Within LAK ΔSCF on r2SCAN geometries, an In atom (neighbours O at 2.11, 2.14, 2.15, 2.23, 2.30 and 2.40 Å; nearest metal In at 3.21 Å) in indium zinc oxide (amorphous, 5 In per 1 Zn) (melt-quench model no. 5, without defects) (remark: not checked against measurements; a learned potential made the glass) is found to have an In 3d core-level binding energy shift relative to the In average in the defect-free film of -0.04 eV.